Computed values

When a surface Ti atom (bonded to 6 N; 1.1 Å below the surface's top heavy atom; one of 12 alike) of fully NH-covered TiN(111), with NH on the N sites that continue the bulk lattice is calculated with r2SCAN on r2SCAN+rVV10 geometries (remark: an idealized termination), the Q_Bader of Ti (ground state) is 1.96 e and the Bader atomic charge q(Ti) in the core-hole final state, hole charge counted is 1.59 e. We ran DD-PBE0 on O_i in low-density a-InGaZnO4 (ρ = 5.24 g/cm³) (peroxo site, q = 0 geometry: d(O–Ga) = 1.89 Å, d(O–Zn) = 2.11 Å, d(O′–Ga) = 1.93 Å, d(O′–Zn) = 2.18 Å, E_F = E_C, vs. ½O2) (remark: a learned potential made the glass; not checked against measurements, and a related check on crystals missed; one site in one model) and found that its formation energy in charge state 0 is 0.69 eV and its formation energy in charge state -2 is -2.50 eV. When H in an interstitial position in Si2N2O (disilicon dinitride oxide) (Cmc21) (charge 0, spin 1/2, about Cs symmetry, nucleus: O with 2 Si at 1.62 to 1.63 Å, 2.81 Å from the atom with the most spin) is calculated with PBEsol on HSE06 geometries (remark: this charge is never the stable one), the isotropic ¹⁷O hyperfine constant A_iso is -0.25 MHz, the ¹⁷O anisotropic hfi parameter (A∥ − a)/2 is -1.04 MHz, the quadrupolar coupling constant χ of oxygen-17 is -5.09 MHz and the N↑ − N↓ in the atom's Voronoi cell is 0.006 electrons. When the reaction SnH4(g) → SnH3* + H* (dissociative adsorption) at the two atoms of one dimer (bare Si and bare Si) on otherwise Cl-passivated Si(001)-(2 × 1) surface (slab area 2.36 nm² per cell) is calculated with RPBE//r2SCAN+rVV10 (remark: not checked against measurements), the adsorption energy E_ads of the reactant (negative = exothermic) is -0.28 eV and the relative energy of the product (non-interacting reactants taken as zero) is -1.92 eV. We ran r2SCAN+rVV10 on a Cl atom (bonded to B; accepting an H bond from O; one of 2 alike) of intact adsorbed BCl3 on α-cristobalite SiO2(101) with 4.9 single silanols per nm² (coverage 0.61 per nm²) and found that its internuclear distance of the chlorine-boron bond is 1.85 Å, its H-to-acceptor distance in the hydrogen bond received from oxygen is 2.21 Å and its height relative to the topmost heavy atom of the surface before adsorption is 2.0 Å. We ran rev-vdW-DF2 on adsorbed atomic H on Co/Si-terminated, (100)-oriented CoSi predosed with Si to a coverage of 13.7 × 10¹⁴ adatoms/cm² (cell cross-section 1.17 nm^2) and found that its q_ads (Bader) is -0.62 e, its Δφ on adsorption is 0.02 eV and its highest harmonic vibrational frequency of the adsorbate is 2039 cm^-1. When CH3C(C)C(CH)CH3(ads) → CH3C(C)C(C)CH3(ads) + H(ads) on the Ru(10-11) surface is calculated with optB88-vdW//rev-vdW-DF2 (remark: not checked against measurements), the reaction energy relative to isolated adsorbed species, without coadsorbate interactions is -0.46 eV. When gaseous SnH3(OSiMe3)⁺ (doublet, cation of: trihydrido(trimethylsiloxo)tin) is calculated with ωB97X-D3(BJ), the zero-point energy is 3.648 eV. We ran transition-state theory on CCSD(T)//PBE0-D3(BJ) on the gas-phase reaction AlH3 + NH3 → AlH2(NH2) + H2 (remark: not checked against measurements; the barrier from the reactants' complex may be much higher) and found that its log10 of the reaction frequency per molecule (s⁻¹) in 100 Pa of co-reactant at 200 °C is 2.4, its log10 of the reaction frequency per molecule (s⁻¹) in 100 Pa of co-reactant at 300 °C is 2.6 and its log10 of the reaction frequency per molecule (s⁻¹) in 100 Pa of co-reactant at 400 °C is 2.7. We ran HSE06-D3//r2SCAN+rVV10 on benzene adsorbed on bare α-MoO3(010) (molecular adsorption, coverage 0.77 nm⁻²) and found that its adsorption energy, negative when adsorption is favourable is -0.36 eV. When As in place of one Sc atom 0.2 Å below the Al/Sc-terminated Al3Sc(111) surface (As relaxes off the site) is calculated with BEEF-vdW on rescaled rev-vdW-DF2 geometries (remark: the same calculation in rev-vdW-DF2 missed its lab check on pure metals), the energy change on replacing one scandium atom with arsenic drawn from gaseous AsH3 less 3/2 H2, the removed atom going to solid scandium is 1.01 eV and the impurity segregation energy, E(this site) − E(same site type 4.9 Å deep) is -1.34 eV. We ran r2SCAN on CsCl-type PdIn (remark: not checked against measurements) and found that its Pd-s fraction of the projected DOS at the Fermi energy is 5 %, its PDOS_Pd-p(E_F)/ΣPDOS(E_F) is 3 %, its Pd-d fraction of the projected DOS at the Fermi energy is 37 %, its In-s fraction of the projected DOS at the Fermi energy is 11 %, its PDOS_In-p(E_F)/ΣPDOS(E_F) is 43 % and its In-d fraction of the projected DOS at the Fermi energy is 1 %. We ran r2SCAN+rVV10 on a Cl atom (in AlCl2; bonded to Al; Cl-Al 2.08 Å) of reacted AlCl3 (split into AlCl2 (on O) and Cl (on Mo)) on Mo(110) with half a monolayer of O adsorbed at three-fold hollows in a (2×1) pattern (θ = 0.89 nm⁻²) (remark: other products may be lower) and found that its height relative to the topmost heavy atom of the surface before adsorption is 2.9 Å. We ran r2SCAN+rVV10 on a single Ir adatom on Ta(110) (unreacted with the surface) (remark: this method missed its lab check) and found that its adatom adsorption energy vs. free atom, sign chosen so that positive means bound is 8.43 eV. We ran optB88-vdW//r2SCAN+rVV10 on the reaction C5H13O2Si* + H2 → C5H14O2Si + H* at a full inhibitor layer of trimethoxy(propyl)silane (bound by Si(nPr)(OMe)3 + H* → SiC5H13O2* + CH4O; 1.6 per nm²) on amorphous Ta2O5 with 4.7 OH/nm² (simulation cell cross-section 1.27 nm²) (remark: r2SCAN+rVV10 missed its lab check on layers' densities and losses; one patch of a glass that a learned potential made; the slab has a lower form) and found that its activation barrier from the adsorbed state is 2.46 eV, its transition-state energy referenced to the reactants at infinite separation is 2.37 eV, its ΔE, separated reactants → adsorbed products is 1.31 eV, its ΔE_rxn (separated reactants → separated products) is 2.73 eV and its desorption energy of the gaseous by-product is 1.42 eV. When the gas-phase dissociative electron attachment e⁻ + AlH(NEtMe2) → AlH⁻ + NEtMe2 is calculated with CCSD(T)//ωB97X-D3(BJ) (remark: not checked against measurements), the thermochemical threshold at 0 K is 0.55 eV. When the gas-phase dissociative electron attachment e⁻ + TeCl(OiPr) → Te(OiPr)⁻ + Cl is calculated with r2SCAN-D4//ωB97X-D3(BJ) (remark: not checked against measurements), the thermochemical threshold at 0 K is 0.96 eV. When Ge–N bond scission in Ge(OH)3-NH2 (oxidized Ge nitride surface cluster) by aqueous H2O2 with retention of the O–O bond (1 M etchant, 3 more waters treated explicitly, associative channel) is calculated with PBE0-D3(BJ)/SMD//B3LYP-D4 (remark: this method missed its lab check), the ΔG_RC relative to isolated reactants (T = 25 °C) is 5.9 kJ/mol, the G_rel of the 1st TS (Ge–O formation with 2-fold H transfer, 25 °C, separated reactants as reference) is 39.5 kJ/mol, the Gibbs free energy at 25 °C of adduct intermediate Int1 referenced to the infinitely separated reactants is -13.4 kJ/mol, the G_rel(TS2) at 25 °C (Ge–O bond making, isolated reactants = 0) is 27.5 kJ/mol, the Gibbs energy ΔG of the 2nd intermediate (addition complex) relative to the infinitely separated reactants at 25 °C is 20.0 kJ/mol and the relative free energy of TS3 (3 H transfers, 25 °C, isolated reactants = 0) is 33.9 kJ/mol. When dissociative ionization of gaseous Os(OH)4 by electron impact to give Os(OH)3 + OH⁺ + 2 e⁻ is calculated with CCSD(T)//ωB97X-D3(BJ) (remark: not checked against measurements; a ground state's spin is unsure), the thermochemical threshold at 0 K is 16.08 eV. We ran r2SCAN+rVV10 on Mo/Al(111) (single adatom, B step, triangular microfacet) (remark: this method missed its lab check on metal adatoms; functionals disagree on its spin; one such structure, met by chance) and found that its E_ads (free-atom reference) after it has entered or rearranged the surface is -5.399 eV. We ran RPBE//r2SCAN+rVV10 on the reaction Mg* + Al(C2H5)3(g) → [1 Al in Mg's place, with 1 C2H5 adsorbed]* + Mg(C2H5)2(g) at a top Mg atom (originally bonded to 5 O) on bare MgO(100) (1.41 nm² cell) (remark: not checked against measurements) and found that its reaction energy of the conversion is 1.32 eV. We ran a collision-limit estimate on ωB97M(2)//PBE0-D3(BJ) on the gas-phase reaction Hf(iBu)4 → Hf(iBu)3 + iBu (remark: not checked against measurements) and found that its upper bound on log10(k∞/s⁻¹) at 200 °C is -16.2, its upper bound on log10(k∞/s⁻¹) at 300 °C is -9.7 and its upper bound on log10(k∞/s⁻¹) at 400 °C is -5.1. When a Pd-on-Zn substitution in ZnO (zinc oxide) (μ_tot(q = +2) = 2 μB, μ_tot(q = +1) = 3 μB) is calculated with DD-r2SCAN (remark: a lower electronic state was found; such values missed their lab check), the relaxation energy in charge state +1, from the equilibrium geometry of charge state +2 is 1.66 eV. When the aqueous reaction HF + Si(OH)3(OSiF(OSi(OH)3)2) → Si(OH)4 + Si(OH)3(OSiF2(OSi(OH)3)) (undissociated solutes at 1 mol L⁻¹ in pure water, no explicit solvent molecules) is calculated with r2SCAN-D4/SMD//B3LYP-D4 (remark: checked against only a few measurements; the continuum hydrates HF too weakly), the change in Gibbs energy on reaction at 25 °C is -15.6 kJ/mol.